Calculated properties

| Compound | Space group | Functional | Remark | Highest phonon wavenumber at q = 0 (without LO–TO splitting) [cm⁻¹] |
|---|---|---|---|---|
| IrInO4 | P2/c | SevenNet-l3i5 (machine-learned potential) | without LO-TO splitting | 687 |
| MgVN2 | R-3m | DFT (PBEsol) | without LO-TO splitting | 712 |
| Ti4SnN2O | P-6m2 | DFT (PBEsol) | without LO-TO splitting | 642 |
| Au5Ag4Ge | P4/mmm | DFT (PBEsol) | without LO-TO splitting | 165 |
| NbFe3Ga2 | P-3m1 | MACE-MPA-0 (machine-learned potential) | without LO-TO splitting | 253 |
| ZnSnAsSb | Cc | DFT (PBEsol) | without LO-TO splitting | 236 |
| Hf3RhCo2 | Cmmm | SevenNet-l3i5 (machine-learned potential) | without LO-TO splitting | 158 |
| Ti4SiBi2 | I4/mcm | DFT (PBEsol) | without LO-TO splitting | 472 |
| La2PtAl6Si4 | R-3m | DFT (PBEsol) | without LO-TO splitting | 378 |
| V2Pd3 | I4/mmm | MEAM (force field) | without LO-TO splitting | 266 |
| V3N2 | R-3c | DFT (PBEsol) | without LO-TO splitting | 663 |
| ZnIn4P4S | R3m | DFT (PBEsol) | without LO-TO splitting | 355 |